Computed values

compound & space group & case & method & remark & result \\
\hline
C$_{8}$H$_{10}$N$_{14}$O$_{4}$ & P-1 & under biaxial strain of -1% in the (001) plane & rVV10 & doubtful & electron effective mass 2.90 m_e \\
Co5Ir & P4/mmm & - & PBEsol & - & atomic volume 11 Å^3/atom \\
MgPb$_{4}$S$_{2}$Se$_{3}$ & R3m & - & LDA & doubtful: it includes the strain energy of another functional's geometry & formation energy -0.5 eV atom⁻¹ \\
Ga7NP3As3 & R3m & at 3 GPa & r2SCAN & - & lattice constant a 3.799 Å; length of lattice vector c 65.12 Å; mass density 5.018 g/cm^3; mean nearest-neighbour distance 2.276 Å; minimum first-shell distance around P 2.324 Å; largest P–ligand distance in the first coordination shell 2.333 Å \\
Sr$_{4}$Ni$_{3}$Sb & Pmm2 & - & PBEsol+DMFT & - & calculated bandgap 0.0 eV \\
Fe$_{3}$Zn & I4/mmm & - & PBEsol+SOC & - & total magnetic moment per atom 1.7 μB/atom \\
PdIn$_{2}$SnO$_{6}$ & R3 & - & r2SCAN+rVV10 & - & density of states within about 0.2 eV of the Fermi energy 0.704 states/eV per atom \\
LaZnGa$_{2}$Al$_{4}$ & P4/mmm & - & HSE06 & doubtful: it includes the strain energy of another functional's geometry & formation energy -0.3 eV atom⁻¹ \\
Ta$_{2}$CrCu & P4/mmm & - & HSE06 & - & calculated bandgap 0.0 eV \\
YPd$_{5}$Al$_{2}$ & I4/mmm & 15 GPa & BEEF-vdW & - & density of states within about 0.2 eV of the Fermi energy 0.264 states/eV per atom \\
Li$_{4}$SiGeS$_{6}$ & Cm & under biaxial strain of +3% in the (001) plane & SOGGA & - & atomic volume 20 Å^3/atom \\
BaPd$_{3}$Ge & Imma & - & r2SCAN & - & formation energy -0.7 eV atom⁻¹ \\
Zn3Cu2O5 & Immm & - & SevenNet-l3i5 (machine-learned potential) & without LO-TO splitting & highest phonon wavenumber at q = 0 (without LO–TO splitting) 753 1/cm \\
Hg$_{3}$ZnS$_{4}$ & P-43m & P-42m ordering & HSE06 & - & atomic volume 24 Å^3/atom \\
Pd3Ag2Sn & Cmmm & - & optB88-vdW & - & atomic volume 17 Å^3/atom \\
Sr2YScAg4Zn4 & C2/m & - & SevenNet-l3i5 (machine-learned potential) & - & atomic volume 23 Å^3/atom \\
Ti5Al2C3 & R-3m & +1% biaxial strain in the (11-20) plane & PBEsol & - & density of states within about 0.2 eV of the Fermi energy 0.338 states/eV per atom; total energy per atom referenced to zero strain 2.822 meV/atom; avg. in-plane stress (+ = tension) 3.475 GPa \\
AgMnAuAsTe$_{4}$ & I-4 & - & PBEsol+DMFT & - & largest paramagnetic-state d-shell local moment at long times 4.717 μ_B; largest instantaneous d-electron local moment 4.750 μ_B \\
MnFe2PdNi2 & P4mm & - & PBEsol & - & total magnetic moment per atom 1.8 μB/atom \\
MnAlGe & I4mm & - & PBEsol & - & formation energy -0.2 eV atom⁻¹ \\
CrCo$_{4}$Rh$_{2}$Pd & P-4m2 & - & PET-OMat-S (machine-learned potential) & - & atomic volume 12 Å^3/atom \\
BeCd$_{5}$Te$_{6}$ & P3m1 & - & PBEsol & - & atomic volume 32 Å^3/atom \\
SrMgPd2Cd & I-4m2 & - & r2SCAN & - & compression modulus 66 GPa \\
Ni3Ge & Fm-3m & - & MN15-L & - & density of states within about 0.2 eV of the Fermi energy 0.645 states/eV per atom; Fermi velocity averaged over the Fermi surface 4.804 10⁵ m/s \\